DFT results

Compound & Theory & Remark & Result \\
\hline
CH$_{3}$I on Rh(111) & rev-vdW-DF2 & - & shortest I–Rh bond length between adsorbate and surface 2.65 Å; intramolecular C–H bond length of the adsorbed species 1.09 Å; intramolecular C–I bond length of the adsorbed species 2.24 Å \\
SiH$_{2}$I$_{2}$ adsorbate on Si-terminated RhSi(011) with the MnP structure (lattice axes b < a < c) & rev-vdW-DF2 & some starts fell apart, so it may be short-lived & shortest I–Rh bond length between adsorbate and surface 3.21 Å; intramolecular I–Si bond length of the adsorbed species 2.48 Å; maximum Si–H bond distance in the adsorbate 1.53 Å \\